r2SCAN predicts that H interstitial in an amorphous In-Ge mixed oxide (In:Ge = 5:1 by moles of metal) (155-atom sample no. 6, Fermi level at the conduction band minimum, against ½H2) (remark: a learned potential made the glass; not checked against measurements) has a formation energy at the most stable site (charge +1) of -1.57 eV and a formation energy at the most stable site (charge -1, counting only the hydride at -1) of 1.21 eV. HSE06 gives interstitial H in amorphous In-Sn-Zn oxide (In:Sn:Zn = 4:1:1) (mean over samples, Fermi level at the conduction band minimum, against ½H2) (remark: a learned potential made the glass; not checked against measurements) a formation energy at the most stable site (charge +1) of -1.59 eV and a formation energy at the most stable site (charge -1, counting only the hydride at -1) of 1.13 eV. r2SCAN gives H interstitial in an amorphous In-Hf mixed oxide (In:Hf = 5:1 by moles of metal) (155-atom sample no. 6, Fermi level at the conduction band minimum, against ½H2) (remark: a learned potential made the glass; not checked against measurements) a formation energy at the most stable site (charge +1) of -1.38 eV and a formation energy at the most stable site (charge -1, counting only the hydride at -1) of 1.09 eV. HISS predicts that interstitial hydrogen in amorphous indium tungsten zinc oxide (In:W:Zn = 3:1:2) (155-atom sample no. 1, Fermi level at the conduction band minimum, against ½H2) (remark: a learned potential made the glass; not checked against measurements) has a formation energy at the most stable site (charge +1) of -0.18 eV, a formation energy at the most stable site (charge -1, counting only the hydride at -1) of -0.36 eV and a formation energy at the most stable site (charge -1, as a hydroxyl beside two trapped electrons) of -0.55 eV. HSE06 predicts that interstitially incorporated H in amorphous In–Ga–Sn–Zn–O (atomic ratio In:Ga:Sn:Zn = 2:1:1:2) (145-atom sample no. 3, Fermi level at the conduction band minimum, against ½H2) (remark: a learned potential made the glass; not checked against measurements; includes a lasting rearrangement of the glass) has a formation energy at the most stable site (charge -1, as a hydroxyl beside two trapped electrons) of -0.28 eV. HSE06 predicts that interstitial hydrogen in amorphous indium gallium magnesium oxide (In:Ga:Mg = 1:1:1) (154-atom sample no. 2, Fermi level at the conduction band minimum, against ½H2) (remark: a learned potential made the glass; not checked against measurements; includes a lasting rearrangement of the glass) has a formation energy at the most stable site (charge -1, as a hydroxyl beside two trapped electrons) of -0.15 eV.